Computed values

homogeneous gas reaction in which SiHCl(CH3)2 and AlH3 swap ligands to yield SiH2ClCH3 and AlH2(CH3) by ωB97X-D3(BJ) => Si–C interatomic distance for the bond that reacts in the first reactant 1.86 angstrom, Mayer bond order of the reacting Si-C bond in the first reactant 1.13, Hirshfeld partial charge on the Si atom of the first reactant 0.37 e, separation between the Al and H atoms of the second reactant's reacting bond 1.59 angstrom, Al-H Mayer BO (reacting bond, reactant 2) 0.95, q(Al) (Hirshfeld, second reactant) 0.49 e
α-cristobalite SiO2(101) with a single-silanol density of 4.9 nm⁻², reaction O-SiH2(SiH3)* + NH3 → O-SiH2(NH2)* + SiH4 (co-reactant's ligand exchange; following O-H* + Si3H8 → O-SiH2(SiH3)* + SiH4; the grafted Si is bonded to one O of the surface), computational cell spanning 1.63 nm^2 by HSE06-D3(BJ)//r2SCAN+rVV10 with a CCSD(T) cluster correction (remark: r2SCAN+rVV10 missed its lab check on barriers; a higher saddle may lie on the way) => intrinsic activation energy (adsorbed state to transition state) 1.75 eV, ΔE‡ relative to separated reactants 1.00 eV, reverse barrier from the adsorbed products 1.93 eV
amorphous InGaO_x (In/Ga = 1/2), Ga atom (bonded to 4 O; 3.95 Å from the defect) (the higher in coupling of 2 such) at interstitial H (charge -1; as a hydroxyl; nearest metals Ga at 2.5 Å, In at 2.7 Å, Ga at 3.1 Å, In at 3.2 Å and Ga at 3.2 Å) by LAK on r2SCAN geometries (remark: such values missed their lab check; a learned potential made the glass; the structure isn't a minimum in HSE06; metals trap two of the electrons, and in HSE06 such forms are almost never as stable as charge +1; includes a lasting rearrangement of the glass) => ⁷¹Ga quadrupolar coupling constant C_Q 18.5 MHz
gaseous HfCp2(OMe), name: bis(cyclopentadienyl)(methoxo)hafnium by G0W0@ωB97X-D3(BJ)//ωB97X-D3(BJ) (remark: not checked against measurements) => electron binding energy of occupied level 19, numbered downward from the highest with degenerate levels taken together 29.3 eV, electron binding energy of occupied level 20, numbered downward from the highest with degenerate levels taken together 38.6 eV, electron binding energy of occupied level 21, numbered downward from the highest with degenerate levels taken together 39.2 eV
Mo3Si (Pm-3n, cubic), bound He–vacancy pair, with the vacancy on the Mo site,, He in a Mo vacancy surrounded by 2 Mo and 4 Si, vacancy creation included, He supplied as gas, removed Mo to pure Mo by r2SCAN+rVV10 on rescaled r2SCAN geometries (remark: not checked against measurements) => heat of solution without zero-point correction 3.73 eV, ΔE_sol (with r2SCAN ZPE correction) 3.82 eV
surface reaction ScBr3(ads) → ScBr2(ads) + Br(ads) on Al/Sc-terminated Al3Sc(111) initially covered with CH3 at 8.6 per nm², periodic surface cell of 1.16 square nanometres by harmonic transition-state theory on rev-vdW-DF2 (remark: this method missed its lab check on clean surfaces' barriers; the layer rearranges into a higher form than its reference, and a lower one may exist; the barrier may be too high, as the path starts above the reactants' lowest state; the saddle has no imaginary mode on a rigid slab; may be too fast, as any rise to the separated fragments isn't counted) => log10 of the forward rate constant in s⁻¹ at 200 °C -7.4, log10 of the forward rate constant in s⁻¹ at 300 °C -4.1, log10 of the forward rate constant in s⁻¹ at 400 °C -1.8
dissociation of adsorbed cyclo[CH2CH2CH2CHCH] into adsorbed cyclo[CH2CH2CHCHCH] and adsorbed H on the Al-terminated D023 ZrAl3(110) slab by rev-vdW-DF2 => r(C···H) of the scissile bond in the transition structure 1.52 angstrom, magnitude of the TS imaginary frequency with the slab atoms held fixed 1056 cm⁻¹, net Bader charge of the adsorbate at the transition state -1.40 e, zero-point vibrational energy correction to the forward reaction barrier -0.18 eV
m-HfO2, W–C defect pair (W_Hf–C_O), charge -1, spin 1/2, on the O site with 4 Hf at a mean 2.20 Å, about C1 symmetry, nucleus: O with 3 Hf at 2.06 to 2.10 Å and 1 W at 2.71 Å, 2.71 Å from the atom with the most spin by PBEsol on HSE06 geometries => isotropic ¹⁷O hyperfine constant A_iso -18.1 MHz, electron–nuclear dipolar coupling constant T for ¹⁷O (A∥ = A_iso + 2T) -3.61 MHz, ¹⁷O nuclear quadrupole coupling e²Qq/h 1.25 MHz, spin density integrated over the atom's Voronoi cell 0.031 electrons
short-circuited TiN(111)/Hf0.5Zr0.5O2(001)/TiN(111) capacitor with a polar Pca2_1 film and Ti-terminated electrodes, 8 cation planes thick, ordered alloy, rock-salt TiN strained to fit the film, abrupt single-domain model, polarization counted from cubic fluorite, with 1/2 O removed and 1/2 N added for each outermost cation at its top interface by r2SCAN+rVV10 (remark: not checked against measurements; such voltages were far off in lab checks, mostly with the wrong sign) => Vbi at D = 0 (top electron barrier minus bottom) 0.15 V
AlH(CH3)2 adsorbed on Al-terminated θ-CuAl2(001) precovered with 3.8 (Cp) per nm², 1.83 nm² cell by rev-vdW-DF2 (remark: the surface itself rearranges; an adsorbed state may be short-lived; the search may have missed a lower arrangement of the layer) => sum of net atomic Bader charges over the adsorbate -0.01 e, adsorbate-induced work function change 0.40 eV, highest adsorbate normal-mode frequency (harmonic approximation) 2999 cm⁻¹
aqueous species TeO(C2H3O2)2(OH)3⁻, octahedral, singlet, ligand bound by 2 carboxyl O; ligand, in any protonation state: acetate by B3LYP-D4/C-PCM with no outer waters => length of the O–H bond to the most positive H atom 0.974 angstrom, vibrational zero-point energy 380.7 kJ mol⁻¹, number of atoms directly bonded to the tellurium atom 6
reaction Ru(cymene)(chd)* → Ru(cyclo[C(CH(CH3)2)CHCHC(CH2)CHCH])(chd)* + H* on Ru(0001) precovered with 5.7 CO per nm², 1.59 nm² cell, chd: 1,3-cyclohexadiene, cymene: p-cymene by r2SCAN+rVV10//rev-vdW-DF2 (remark: the same calculation in rev-vdW-DF2 missed its lab check on clean surfaces' barriers; any barrier to entering the layer is left out) => ETS relative to the gas-phase reactant -1.95 eV
etch reaction in which HCl in water breaks the Zn-O bond of Zn(OH)(H2O)2-OGa(OH)2(H2O) (a cluster mimicking IGZO, ITO or another oxide of In, Ga, Zn or Sn), 3 extra explicit H2O, [preassociated etchant] = 1 M, via initial coordination of the entering group to the metal by ωB97M-V/SMD//B3LYP-D4 (remark: this method missed its lab check; the metal has fewer neighbors than in many solids, so may react far more easily than its film; the metal may hold too few waters; ωB97M-V's barriers on metals are below measured ones; forms with a further bridge, which can be much lower, were left out) => Gibbs free energy barrier at 25 °C (largest rise from the reactants or any preceding minimum) 20.7 kJ mol⁻¹
a free-standing (100) film of 6 cation layers cut from antipolar orthorhombic (Pbca) Hf0.5Zr0.5O2, indexed on a 10.0 × 5.2 × 5.1 Å cell, Hf and Zr in alternate planes, at -3% biaxial strain, bare by r2SCAN+rVV10 (remark: not checked against measurements; it may have no barrier to the lower form; only metastable) => relative energy (vs. this slab's lowest-energy structure found) 140 meV per cation
H2 adsorbed on the Si-terminated TaSi2(10-12) surface precovered with 11.8 Si atoms/nm², periodic surface cell of 1.53 square nanometres by optB88-vdW//rev-vdW-DF2 (remark: the same calculation in rev-vdW-DF2 missed its lab check on clean surfaces) => adsorption energy E_ads (negative = bound) -0.09 eV, adsorption energy difference from the bare surface (positive if weaker) -0.02 eV
B1 MgO, Ti–Sc defect pair (Ti_Mg–Sc_Mg), charge 0, spin 3/2, about C2v symmetry, nucleus: O with 6 Mg at 2.08 to 2.11 Å, 4.7 Å from the atom with the most spin, mean of 2 alike by DD-PBE0 on HSE06 geometries => isotropic ¹⁷O hyperfine constant A_iso -0.53 MHz, electron–nuclear dipolar coupling constant T for ¹⁷O (A∥ = A_iso + 2T) -0.13 MHz, ¹⁷O nuclear quadrupole coupling e²Qq/h 0.45 MHz, spin density integrated over the atom's Voronoi cell 0.001 electrons
anatase-structured TiO2–GeO2 ordered as a (100) superlattice, 2 and 2 cation planes in turn, stress-free, space group Pmna, the ideal anatase cell's axes by r2SCAN+rVV10 (remark: not checked against measurements) => a-axis length 3.727 angstrom, lattice constant b 3.764 angstrom, c 9.270 angstrom, cell volume divided by the number of formula units 32.51 Å^3
one adsorbed Cr atom on an Ag(111) substrate by RPBE (remark: the same calculation in r2SCAN+rVV10 missed its lab check on metal adatoms) => ΔE_ads from the free atom (negative = exothermic) -1.461 eV
reaction Rh(Me-amd)(CO)2* → Rh(CO)2* + Me-amd* on Rh(111) precovered with 10.2 O per nm², 1.57 nm² cell, Me-amd: N,N'-dimethylacetamidinate by harmonic transition-state theory on r2SCAN+rVV10//rev-vdW-DF2 (remark: the same calculation in rev-vdW-DF2 missed its lab check on clean surfaces' barriers; DFT didn't follow the whole path; the slab's lower magnetic state isn't used; may be too fast, as any rise to the separated fragments isn't counted) => log10 of the forward rate constant in s⁻¹ at 200 °C 1.5, log10 of the forward rate constant in s⁻¹ at 300 °C 3.5, log10 of the forward rate constant in s⁻¹ at 400 °C 4.9, log₁₀ of the reaction probability per gas-surface collision at 300 °C, without blocking by the layer 0.0
monoclinic O2Zr (P2_1/c, monoclinic), Be substitutional on Zr, charge state -2, C1 symmetry by PBEsol at r2SCAN's lattice => average distance between the defect Be atom and 3 neighboring O atoms 1.558 angstrom
single O vacancy near where noncrystalline Al2O3 meets the (001) face of SnO, 4.9 Å deep in the a-Al2O3 layer measured from interface 2, bonded to 3 Al by HSE06+D3(BJ) (remark: one site in one model) => net spin magnetic moment in charge state +2 0.00 μ_B, shortest Al–Al internuclear distance across the vacancy with defect charge q = +2 3.25 angstrom
the reaction SiHCl3* → SiCl3* + H* on Ni-terminated δ-Ni2Si(100) (axes b < a < c) precovered with 22.9 Ni per nm², 1.05 nm² cell by rev-vdW-DF2 (remark: the saddle is mainly another motion than the bond's breaking) => r(Si···H) of the scissile bond in the transition structure 1.51 angstrom, magnitude of the TS imaginary frequency with the slab atoms held fixed 27 cm⁻¹, net Bader charge of the adsorbate at the transition state -0.04 e, zero-point vibrational energy correction to the forward reaction barrier -0.03 eV
MgF2(110), ligand transfer F* + In(CH3)3 → CH3* + InF(CH3)2, which hands CH3 to a top Mg atom (originally bonded to 5 F), 1.58 nm² cell by ωB97M-V//r2SCAN+rVV10 (remark: r2SCAN+rVV10 missed its lab check on barriers; a higher saddle may lie on the way; no saddle was found; the ligand ends on another atom) => overall barrier including desorption (largest rise from any state to a later one) 2.91 eV
a-In–Ga–Zn–O with cation ratio In:Ga:Zn = 1:4:1, O atom (neighbours Ga at 1.84 Å (which has 4 O), Ga at 1.89 Å (5 O), Ga at 2.22 Å (5 O); 3.43 Å from the defect) at an O vacancy (charge 0; the missing O was bonded to 3 Ga; nearest metals Ga at 1.5 Å, Ga at 1.6 Å, Ga at 2.6 Å, Ga at 3.5 Å and Zn at 3.5 Å), broadening = 1 eV, energy calibrated to expt. ZnO peak by LAK with a full core hole on r2SCAN geometries (remark: such values missed their lab check; a learned potential made the glass) => O K-edge onset energy (σ = 0.25 Mb) 532.05 eV, E_centroid (O K-edge XAS, 528–548 eV) 538.64 eV, O K-edge XAS peak position (1st of 4 peaks) 534.1 eV, absorption peak position E_peak at the O K edge (peak 2 of 4) 535.8 eV, O K-edge XANES peak position (peak 3 of 4) 538.7 eV, O K-edge XANES peak energy (peak 4 of 4) 546.0 eV
c-In2O3, Zr–Ga defect pair (Zr_In–Ga_In), charge +1, on the In site with 6 O at 2.18 Å and the In site with 6 O at 2.13 to 2.23 Å, atom: O with 1 Zr at 2.08 Å, 1 Ga at 2.11 Å and 2 In at 2.29 Å, 2.1 Å from the defect by r2SCAN => ground-state partial charge on oxygen from Bader analysis -1.32 e, O Bader charge variation ΔQ with respect to the perfect lattice -0.03 e
Al7BN8 (Cm, monoclinic), Ni substitutional on B, ordered alloy by DD-RSH-CAM (remark: less sure for a partly filled d or f shell; this method missed its lab check) => (0/-) charge transition level above the VBM 1.70 eV, (0/-) charge transition level below the CBM 4.19 eV
gaseous Bi(vinyl), name: vinylbismuth by binary-encounter-Bethe (BEB) theory on G0W0 levels//ωB97X-D3(BJ) (remark: not checked against measurements) => total electron-impact ionization cross section Q_ion(50 eV) 10.7 Å², total electron-impact ionization cross section Q_ion(70 eV) 10.6 Å², total electron-impact ionization cross section Q_ion(100 eV) 9.82 Å², total electron-impact ionization cross section Q_ion(200 eV) 7.26 Å², total electron-impact ionization cross section Q_ion(500 eV) 4.04 Å², total electron-impact ionization cross section Q_ion(1000 eV) 2.40 Å²
C (Fd-3m, cubic), He interstitial at the 90° Shockley partial dislocation, Burgers vector 1/6⟨112⟩, line along ⟨110⟩, glide plane (111), core structure: glide set, with the double-period reconstruction, one defect per 10.1 Å of line by r2SCAN (remark: this method missed its lab check in Si) => binding energy to the dislocation (positive = attractive) at a Fermi level 0.01 eV above the VBM 2.78 eV, binding energy to the dislocation (positive = attractive) at a Fermi level 3.88 eV above the VBM 2.78 eV
As on Ga's site with added H near the interface of Al2O3 on As-terminated In0.5Ga0.5As(001), depth 5.5 Å in the In0.5Ga0.5As, upper As-terminated (001) face against Al2O3, interface 1 by HSE06 (remark: one site in one model) => net spin magnetic moment in charge state 0 1 μ_B, maximum Hirshfeld spin moment on a single atom (As), charge state 0 0.27 μ_B
beta-Ga2O3 (C2/m), Ca on Ga's site next to a vacancy of O, on the O site with 3 Ga neighbours at a mean 1.91 Å and the Ga site with 6 O neighbours at a mean 2.00 Å, net spin 1 μB at charge 0 and 0 μB at charge -1, in a metastable form at charge -1 by HSE06 (remark: one charge is never the lowest (negative U); the host also self-traps holes; such values missed their lab check) => 0 K emission peak width (FWHM) for capture of a VBM hole by the -1 charge state 0.52 eV
AlSb (space group F-43m) doped with 5.4×10²⁰ cm⁻³ Cd occupying 3.12% of the Al sublattice, neutral dopants in a periodic supercell, lattice constants fixed at the undoped r2SCAN+rVV10 values, without SOC by TASK on r2SCAN geometries (remark: not checked against measurements) => conduction band energy at the L point with respect to the CBM in the pristine host 0.373 eV, doping-induced change in the conduction valley offset EL − Ec -0.001 eV, Ec(Γ) − E_CBM in the undoped host 0.956 eV, doping-induced shift of the Γ valley relative to the conduction band edge -0.005 eV
N occupying an interstitial site under the Al-terminated (110) surface of gamma-TiAl, indices of the four-atom cell, the most weakly bound atom of an adsorbed layer of 4.4 N atoms/nm² (3 per cell), with the others left on the surface, most stable site 2.15 to 5 Å deep by r2SCAN+rVV10 on rescaled rev-vdW-DF2 geometries (remark: the same calculation in rev-vdW-DF2 missed its lab check on pure metals; the slab may have a lower magnetic state) => energy difference ΔE with respect to N at the surface adsorption site -1.12 eV